When Cs4Pd [Cmcm] is calculated with r2SCAN+rVV10, from the Fermi surface, the mean plasma frequency is 1.89 eV. When Li2Ta2TeSe3 [P3m1] is calculated with HSE06, the calculated Eg^dir is 1.27 eV. When Ni4SiB [Pnma, No. 62] is calculated with r²SCAN, the fully quasi-harmonic mean linear thermal expansivity at T = 300 K computed with r2SCAN is 12.3 ppm/K and the degree of cancellation of the positive thermal expansivity contribution by negative-γ phonon modes at T = 300 K (r2SCAN meta-GGA) is 0.00 %. We ran isotropic Eliashberg theory in PBEsol on ScMoC2 [P63/mmc, No. 194] and found that its superconducting Tc within the isotropic approximation to Eliashberg theory is 40.7 K. When MgHgCd2Se4 [I-42m] is calculated with r2SCAN+rVV10, the bulk modulus is 53 GPa. We ran r2SCAN+U+rVV10 on Cu2TiO3 [Pmmn] and found that its volume is 12.1 Å3/atom. When NaCd2InS4 [I-42m] is calculated with r²SCAN, the volume is 26.0 Å3/atom. We ran an optimally tuned hybrid with spin-orbit coupling on ZnIn2GeN4 [I-4, No. 82] and found that its calculated VBM–CBM gap is 1.51 eV.